amorphous Si<sub>3</sub>N<sub>4</sub> with 4.3×10¹⁴ cm⁻² NH<sub>2</sub> and 4.3×10¹⁴ cm⁻² NH, reaction [C5H7O2]* + Mo(C6H6)2 → [C5H7O2]Mo(C6H6)* + C6H6 at a full inhibitor layer of acetylacetone (enol) (bound by Hacac + NH2* → C5H7O2* + NH3; 3.4 per nm²), less one molecule per cell,, 1.16 nm² surface unit cell, gas-phase pressure of 10 Pa
functional: transition-state theory on HSE06-D3(BJ)//r²SCAN+rVV10
remark: not checked against measurements; a structure isn't fully relaxed; from a constrained structure, not a true saddle; its edge-sharing tetrahedra may be unusually reactive; one patch of a glass that a learned potential made; the slab has a lower form; with estimated vibrations
log10 of the site-normalized net reaction rate in s⁻¹ at 150 °C, with competing channels neglected: -12.2
log10 of the site-normalized net reaction rate in s⁻¹ at 250 °C, with competing channels neglected: -9.9
log10 of the site-normalized net reaction rate in s⁻¹ at 350 °C, with competing channels neglected: -8.4

clean (110) facet of Mo, reaction MoCl5 → MoCl4* + Cl* at a full inhibitor layer of 1,3-dimethylimidazol-2-ylidene (bound by IMe → C5H7N2* + ½ H2; 2.6 per nm²), less one molecule per cell,, 1.54 nm² surface unit cell, gas-phase pressure of 10 Pa
functional: transition-state theory on r²SCAN+rVV10
remark: not checked against measurements; the product can fall back, so it assumes a further step that takes 1 s; with estimated vibrations
log10 of the site-normalized net reaction rate in s⁻¹ at 250 °C, with competing channels neglected: 1.3
log10 of the site-normalized net reaction rate in s⁻¹ at 400 °C, with competing channels neglected: 1.0
log10 of the site-normalized net reaction rate in s⁻¹ at 550 °C, with competing channels neglected: 0.8